According to MACE-MPA-0 (machine-learned potential), orthorhombic Ag₅NiSn₂ (space group Pmm2, No. 25) has an average volume per atom of 18 Å^3/atom. According to PET-OMAD-S (machine-learned potential), orthorhombic ordered VSe₀.₅S₀.₅ (space group Pmmn, No. 59) (-1.6% biaxial strain in the (010) plane) has an average volume per atom of 14 Å^3/atom. According to rev-vdW-DF2, In4Se3S (space group P-6m2) has an average volume per atom of 29 Å^3/atom. At the PBEsol level, orthorhombic Co₃Ni₃Cu₂ (space group Pmm2, No. 25) (+2% biaxial strain in the (100) plane) shows an average volume per atom of 11 Å^3/atom.